When C6H5AgN2O2S (No. 19) is calculated with r2SCAN+rVV10, the electron effective mass is 6.50 m_e. When KMnCrCl5 (No. 15) is calculated with r2SCAN+U+rVV10, the electron effective mass is 3.50 m_e.